{"compound": "AuGaSTe", "space_group": "Cc", "method": "WC", "calculated E_g (direct) [eV]": 1.767}
{"compound": "Mn3CdO4", "space_group": "Pmmm", "method": "r2SCAN+rVV10", "remark": "not the ground state; doubtful: it includes the strain energy of another functional's geometry", "E_f [eV per atom]": -1.76}
{"compound": "FeAs", "space_group": "I41md", "method": "MS1", "electronic density of states near the Fermi level (within about 0.2 eV) [states/eV per atom]": 0.407, "mean Fermi velocity ⟨v_F⟩ [10⁵ m/s]": 4.467, "spin polarization around the Fermi energy [%]": 0.49, "largest on-site spin moment [μB]": 1.664, "lab value": "FeAs (MnP type): ordered moment 0.5 μB (for Fe, helical magnetic structure)"}
{"compound": "Mn2NiO8", "space_group": "P-3", "system": "parallel spin configuration", "method": "mTASK", "net magnetization [μ_B/atom]": 0.18}